First-principles data

Q: What does r²SCAN+rVV10 give for a free-standing (101) film of 6 cation layers cut from anatase (I41/amd) TiO2 (2×1 cell, bare, doped with 1 Ta for Ti and 1 N for O per 39 Å² cell, dopants in the middle layers) (remark: not checked against measurements)?
A: The solution energy (taking up monoclinic TaON and giving off rutile TiO2) is 0.520 eV per Ta and the absolute change on doping in the vacuum-level difference between the two faces is 0.00 eV.

Q: What does one-shot HSE06 on r²SCAN+rVV10 orbitals and geometries give for an M-phase (P21/c) Hf0.5Zr0.5O2 (001) film with 6 layers of metal ions and vacuum on both sides (Hf and Zr in alternate planes, 2×1 cell, bare, doped with 1 Ta for Hf and 1 N for O per 53 Å² cell, dopants in the outermost cation layer at the face with the lower vacuum level before doping) (remark: not checked against measurements)?
A: The doping energy with monoclinic TaON as Ta reservoir and monoclinic HfO2 as product phase is -0.122 eV per Ta.

Task: estimate the LDA on r²SCAN+rVV10 geometries result for an M-phase (P21/c) ZrO2 (001) film with 6 layers of metal ions and vacuum on both sides (2×1 cell, bare, Ta–N codoped (1 Ta for Zr, 1 N for O) per 54 Å² cell, dopants in the outermost cation layer) (remark: not checked against measurements).
Answer: doping energy with monoclinic TaON as Ta reservoir and monoclinic ZrO2 as product phase -0.026 eV per Ta and doping-induced shift of the dopant-side vacuum level relative to the far-side vacuum level -0.25 eV